Simulation summary

Crystal	Space group	Case	Theory	Remark	Result
HfN	Fm-3m, No. 225	substitutional La impurity at the Hf site (La_Hf), rich limits set by the pure elements or spontaneous vacancies, ignoring other compounds	PBEsol on r²SCAN geometries	not checked against measurements	solution energy (Hf-rich, La from bulk La) 1.80 eV; solution energy (N-rich, La from bulk La) -0.10 eV
substitutional Pd on a top-layer site of the ferromagnetic Ni(100) surface	-	-	rev-vdW-DF2	this method missed its lab check on pure metals	substitution energy (Pd taken from solid Pd, Ni returned to ferromagnetic solid Ni) -0.31 eV; segregation energy (from the like site 5.2 Å deep, negative if this site is favored) -0.55 eV
diamond(100)-(2×1), with one H on each dimer atom, after replacing 4.0 H per nm² by Br	-	1.01 nm² cell	r²SCAN+rVV10	-	mean Bader charge before the modification (surface C bonded to 1 Br of the added atoms) 0.01 e; mean Bader charge after the modification (surface C bonded to 1 Br of the added atoms) -0.02 e; mean length of the intact back bonds to C before the modification (surface C bonded to 1 Br of the added atoms) 1.566 Å; mean length of the intact back bonds to C after the modification (surface C bonded to 1 Br of the added atoms) 1.561 Å
rutile GeO2	-	substitutional Hg impurity at the Ge site (Hg_Ge), charge 0, spin 1, about D2h symmetry, nucleus: Ge with 6 O at 1.84 to 1.93 Å, 2.95 Å from the atom with the most spin, mean of 2 alike	PBEsol on HSE06 geometries	the isotropic part lacks core polarization	isotropic ⁷³Ge hyperfine coupling a 4.45 MHz; axial ⁷³Ge hyperfine coupling b (A∥ = a + 2b) -0.10 MHz
Zr on S's site in free-standing monolayer 2H-MoS2	-	-	rev-vdW-DF2	-	most stable charge with Fermi level in mid gap 0.00 e
the aqueous cleavage of the Al-N bond of Al(OH)2(H2O)-NHAl(OH)2(H2O) (a cluster model of AlN) by HBr	-	3 further explicit waters, etchant at 1 mol/L, its parts already together, an alternative to the lowest path found, direct path with no adduct	LC-ωPBE-D3(BJ)/SMD//B3LYP-D4	this method missed its lab check; the metal has fewer neighbors than in many solids, so may react far more easily than its film; the metal may hold too few waters; ωB97M-V's barriers on metals are below measured ones; forms with a further bridge, which can be much lower, were left out	Gibbs energy barrier at 25 °C (largest rise from the reactants or any minimum reached first) 78.8 kJ/mol
aqueous-phase substitution reaction [Au(C2H3N3)(H2O)]⁺ + C2H3N3 → [Au(C2H3N3)2]⁺ + H2O	-	ligand, in any protonation state: 1,2,4-triazole	ωB97M-V/SMD//B3LYP-D4 with 12 explicit outer waters	this method missed its lab check; the method's mean absolute error on like measurements is 2.5 log units	log10 of the binding constant at 25 °C 6.9; standard Gibbs energy of reaction at 25 °C -39.4 kJ/mol
amorphous HfO2	-	reaction Hf-O + H2S → Hf-SH + H-O of one molecule with one Hf-O bond, at one 2.12 Å bond picked for a low transition state, with the attacked Hf bonded to 7 O, and the leaving O to 3 Hf at angles of 103° and 141° to the bond	transition-state theory on r²SCAN+rVV10	not checked against measurements; a learned potential made the glass; other bonds change too; may be several orders of magnitude too high; the search is unsure in glasses with a metal; the attacked bond doesn't fully break; a higher saddle may lie on the way; no tunnelling or back reaction	log10 of the rate constant in s⁻¹ (once the molecule is beside the bond, 25 °C) -1.1; log10 of the rate per bond in s⁻¹ (in equilibrium with the gas at 1 bar, 25 °C) -16.7
SiHI2 on the Si-terminated IrSi(011) surface (axes b < a < c) with a precoverage of 5.1 F per nm²	-	1.57 nm² cell	rev-vdW-DF2	-	net Bader charge on the adsorbate 0.96 e; work function change on adsorption -0.79 eV; highest harmonic wavenumber of the adsorbate 2155 cm-1
silicon (amorphous, hydrogenated, 10 at.% H, cell formula H12Si108)	-	reaction Si-H + CH3OH → Si-OCH3 + H2 of one molecule with one Si-H bond, at one 1.5 Å bond picked as typical, with the attacked Si bonded to H at 1.50, Si at 2.38, Si at 2.39 and Si at 2.41 Å, and the leaving H to 1 Si	r²SCAN+rVV10	a learned potential made the glass; some cells of the glass have a lower form	zero-point correction to the energy of the molecule beside the bond before it reacts (relative to the free gas and the empty glass) 0.04 eV; zero-point correction to the transition-state energy (relative to the free gas and the empty glass) -0.06 eV; zero-point correction to the reaction energy (from the free gas and the empty glass, with the by-product removed to the gas) -0.16 eV
OH-saturated 4H-SiC(0001), each outermost Si carrying one OH	-	ordered monolayer of the aminosilane C8H21NSi (O-H* + R-SiMe2(NMe2) → O-SiMe2R* + HNMe2, R = butyl)	rev-vdW-DF2	not checked against measurements; on the hexagonally stacked one of this polytype's two terraces; a small difference, which magnifies errors	reaction energy per added molecule (on going from 2.04 to 2.44 per nm², negative if favourable) 0.6 eV
fivefold site of ScF3(100)	-	reaction Sc* + 3 F* + N2H4(g) → Sc vacancy + ScF3(N2H4)(g) at a top Sc atom (originally bonded to 5 F), 1.62 nm² cell	rev-vdW-DF2//r²SCAN+rVV10	not checked against measurements; includes a rearrangement of the surface; the vacancy's form may be peculiar to r2SCAN+rVV10	overall reaction energy per atom removed 3.59 eV
Nb2N	P-31m, No. 162	substitutional K impurity at the Nb site (K_Nb)	optB86b-vdW on r²SCAN geometries	not checked against measurements	solution energy (against bulk K and bulk Nb) 5.10 eV
one nitrogen atom introduced into the amorphous Ru80P20 structure	-	mean over cells, without zero-point energy	PBEsol on rescaled r²SCAN geometries	not checked against measurements; a learned potential made the glass	solution energy at the most stable site (per atom, from N2 gas) 0.14 eV
gaseous ZrCl(OMe)3	-	name: chlorotrimethoxozirconium	binary-encounter-Bethe (BEB) theory on G0W0 levels//ωB97X-D3(BJ)	not checked against measurements	electron-impact ionization rate coefficient (Maxwellian electrons, kT = 2 eV) 4.5e-16 m³/s; electron-impact ionization rate coefficient (Maxwellian electrons, kT = 3 eV) 4.1e-15 m³/s; electron-impact ionization rate coefficient (Maxwellian electrons, kT = 5 eV) 2.8e-14 m³/s; electron-impact ionization rate coefficient (Maxwellian electrons, kT = 10 eV) 1.5e-13 m³/s
hydrolytic cleavage of the tin–oxygen bond of the SnO2 model compound Sn(OH)F2-OSn(OH)3 by H2O in an aqueous medium	-	3 further explicit waters, in pure water, hydrolysis	ωB97M-V/SMD//B3LYP-D4	this method missed its lab check; includes the metal's uptake of water; the metal may hold too few waters; forms with a further bridge, which can be much lower, were left out	Gibbs energy of the reactant complex relative to the separated reactants (25 °C) -146.6 kJ/mol; Gibbs energy of the transition state relative to the separated reactants (Sn-O breaks, 25 °C) -95.3 kJ/mol; Gibbs energy of the product complex relative to the separated reactants (25 °C) -113.9 kJ/mol
corundum (Al2O3)	-	La–C defect pair (La_Al–C_Al), charge 0, spin 1/2, about C1 symmetry, nucleus: O with 3 Al at 1.79 to 1.84 Å, 2.45 Å from the atom with the most spin	r²SCAN on HSE06 geometries	in a test radical the isotropic part was over 25% off the all-electron value	isotropic ¹⁷O hyperfine coupling a -21.4 MHz; axial ¹⁷O hyperfine coupling b (A∥ = a + 2b) -5.79 MHz
(110)-oriented molybdenum with 1.2 × 10¹⁴ bromine atoms/cm² added to its bare surface	-	recoil ejection of Br from the surface, kick along the outward normal to the Br atom, which has 3 Br-Mo bonds to the surface and is outermost, 0.84 nm² cell at 0 K	RPBE on r²SCAN geometries	the same calculation in r2SCAN missed its lab check on differences between elements' cohesive energies	frozen-atom removal energy (to take neutral Br far away with every atom frozen) 3.53 eV
reaction 3 Ni(Me-amd)2(g) + SiHCl3(g) → Ni3Si(s) + 6 CH3NCCH2(g) + 6 HCN(g) + 8 H2(g) + 3 HCl(g)	-	Me-amd: N,N'-dimethylacetamidinate	ωB97M-V with measured sublimation enthalpies and rev-vdW-DF2's formation energy of the solid	this method missed its lab check	reaction enthalpy at 298 K 15.68 eV
polar orthorhombic (Pca21) Hf0.25Zr0.75O2 with Ga on 6.25% of the cation sites and compensating vacancies on 1.56% of the O sites	-	stress-free, one quasi-random Zr23Hf7Ga2O63 cell, uniform polarization reversal with oxygen crossing the cation planes, through Pbcm	DFT-LDA	the same calculation in r2SCAN+rVV10 missed its lab check; real films switch at far lower fields	intrinsic coercive field from the path's steepest slope (forward) 16.2 MV/cm; intrinsic coercive field from the path's steepest slope (backward) 14.6 MV/cm
H2PO4⁻-induced Si–O bond scission in Si(CH3)2(OH)–OSiH3 (low-k OSG cluster model) in aqueous solution	-	3 further explicit waters, etchant at 1 mol/L, associative path	PBE0-D3(BJ)/SMD//B3LYP-D4	this method missed its lab check	Gibbs energy barrier at 25 °C (largest rise from the reactants or any minimum reached first) 97.6 kJ/mol; log10 of the Eyring rate per bond in s⁻¹ (25 °C, 1 mol/L of etchant) -4.3
R3m phase of InGaZnO4 with scandium impurities occupying 6.25% of the zinc lattice sites (7.7×10²⁰ per cm³)	-	crystal with Ga and Zn in separate layers, periodic array of neutral dopants, at the undoped r2SCAN lattice, no spin-orbit coupling	r2SCAN meta-GGA	not checked against measurements	band velocity relative to the undoped band's (corrected for the array's band folding, at the Fermi surface) 0.99; spectral weight kept by the unfolded band (at the Fermi surface) 99 %; share of the band on Sc (at the Fermi surface) 0.4 %; share of the band on the replaced atom before doping (at the Fermi surface) 0.5 %
amorphous gallium zinc oxide with an atomic Ga:Zn ratio of 1:2	-	Ga atom (bonded to 4 O at 1.80 to 1.91 Å), defect-free, quenched sample 6	HSE06 on r²SCAN geometries	such values missed their lab check; a learned potential made the glass; the sign means little, as η is near 1	quadrupole coupling C_Q of ⁷¹Ga -16.7 MHz
amorphous In-Ga-Zn oxide (In:Ga:Zn = 4:2:3)	-	Ga atom (bonded to 4 O; 3.92 Å from the defect) at an O vacancy with one H 2.8 Å away (charge -1; as H on metal; the missing O was bonded to 3 In; the metals nearest to the vacant site are In at 1.9 Å, In at 2.0 Å, In at 2.5 Å, In at 3.1 Å and In at 3.2 Å)	HSE06 on r²SCAN geometries	such values missed their lab check; a learned potential made the glass; metals trap two of the electrons, and in HSE06 such forms are almost never as stable as charge +1	quadrupole coupling C_Q of ⁷¹Ga 18.3 MHz
short-circuited Pt(111)/Hf0.5Zr0.5O2(111)/Pt(111) capacitor with the film in the ferroelectric Pca2_1 phase	-	6 cation planes thick, ordered alloy, fcc Pt strained to fit the film, abrupt single-domain model, polarization counted from cubic fluorite, with Ta in place of all the outermost cations and 1/2 O added for each outermost cation at its top interface, polarized away from the top interface	LDA on r²SCAN+rVV10 geometries	the same calculation in HSE06 missed its lab check; an electrode reconstructed	electron barrier (interface that the polarization points away from) 1.55 eV; electron barrier (interface that the polarization points toward) 2.01 eV; hole barrier (interface that the polarization points away from) 2.39 eV; hole barrier (interface that the polarization points toward) 1.93 eV
amorphous indium gallium oxide with an atomic In:Ga ratio of 1:1	-	O vacancy (charge +2)	r2SCAN meta-GGA	not checked against measurements; a learned potential made the glass; with the core hole its sign may differ; some sites aren't minima in HSE06; some sites include a lasting rearrangement of the glass	scatter (1σ) of the initial-state O 1s binding-energy shift (among 38 sites, each averaged over the O within 4 Å of the defect, relative to the same atoms without it) 0.15 eV
A-type La2O3	-	Zr–N defect pair (Zr_La–N_O), charge 0, at a 4-fold site of O, C3v symmetry, local vibrational mode: the highest of 2, mainly a stretch of Zr-N	r2SCAN meta-GGA	-	share of the mode's kinetic energy (on the defect's N) 0.68; share of the mode's kinetic energy (on an O 2.79 Å from the defect's N, the highest in share of 3 such) 0.08; share of the mode's kinetic energy (on an O 2.79 Å from the defect's N, the 2nd highest in share of 3 such) 0.08; share of the mode's kinetic energy (on an O 2.79 Å from the defect's N, the 3rd highest in share of 3 such) 0.08; share of the mode's kinetic energy (on a Zr 1.97 Å from the defect's N) 0.05; angle of the motion from the c axis (for the defect's N) 0 degrees
vapor-phase ligand metathesis of HfI4 with Al(C2H5)3 giving Hf(C2H5)I3 and Al(C2H5)2I	-	-	PBE0-D3(BJ)//ωB97X-D3(BJ)	not checked against measurements	reaction enthalpy at 298 K 4.9 kJ/mol
amorphous InGaZnO_x (In/Ga/Zn molar ratio 2/1/1)	-	In atom (bonded to 6 O; 2.03 Å from the defect) at an O vacancy (charge +2; the missing O was bonded to 2 In and 1 Ga; nearest metals In at 2.0 Å, In at 2.3 Å, Ga at 2.5 Å, In at 3.1 Å and In at 3.4 Å)	r2SCAN meta-GGA	such values missed their lab check, which had only other elements; a learned potential made the glass; includes a lasting rearrangement of the glass	quadrupole coupling C_Q of ¹¹⁵In 289 MHz; field-gradient asymmetry η 0.62
interface model 2 of SiO2 on Si(001)	-	Si dangling bond (backed by three Si, a centre of the Pb family) near the interface, 1.1 Å into the Si from interface 1, total charge 0, reaction: Si• + H2 → Si-H + H	RPBE	one path at one site in one model; the same calculation in HSE06 missed its lab check	reaction energy from separated reactants to separated products 1.42 eV
HfSiO4	I41/amd, No. 141	P–La defect pair (P_Si–La_Hf), charge +1, spin 1/2, about C2v symmetry	PBEsol on HSE06 geometries	not a gapped ground state in this method	net spin on all the Hf atoms -0.02 electrons; net spin on all the La atoms 0.02 electrons; net spin on all the O atoms 1.02 electrons; net spin on all the P atoms 0.00 electrons; net spin on all the Si atoms -0.01 electrons
reaction Cu(hfac)2(g) + SiH(CH3)3(g) → Cu(s) + Si(CH3)3(OC(CF3)(CHC(CF3)(O)))(g) + Hhfac(g)	-	Hhfac: hexafluoroacetylacetone (enol), hfac: hexafluoroacetylacetonate	RPBE//rev-vdW-DF2	this method missed its lab check, putting depositions too far uphill	electronic reaction energy -1.20 eV; reaction free energy with each gas at 1 bar (200 °C) -1.29 eV; reaction free energy with each gas at 1 bar (300 °C) -1.33 eV; reaction free energy with each gas at 1 bar (400 °C) -1.36 eV